## beta-WO3 (space group No. 60), hole-type charge carriers
r2SCAN+SOC results
thermopower at 600 K for a doping level of 1e+18 cm⁻³: 839 uV/K
thermopower at 600 K for a doping level of 1e+19 cm⁻³: 641 uV/K
thermopower at 600 K for a doping level of 1e+20 cm⁻³: 443 uV/K
thermopower at 600 K for a doping level of 1e+21 cm⁻³: 247 uV/K

## CsKCa2Sb2 (space group No. 99), T/K = 300
r2SCAN+rVV10 results
median heat-carrier speed in the most thermally conductive direction: 1.3 km/s
τ_median of heat carriers along the axis of largest κ: 4.8 ps

## GaSiAsSe (space group No. 156), T/K = 300
r2SCAN+rVV10 results
wavenumber below which vibrational modes carry 50% of the heat current: 59 cm^-1
wavenumber below which vibrational modes carry 90% of the heat current: 123 cm^-1

## tetradymite (Bi14Te13S8) (space group R-3), at 300 K
r2SCAN+rVV10 results
phonon frequency below which 50% of the heat is carried for a grain size of 100 nm: 22 cm^-1
phonon frequency below which 90% of the heat is carried for a grain size of 100 nm: 51 cm^-1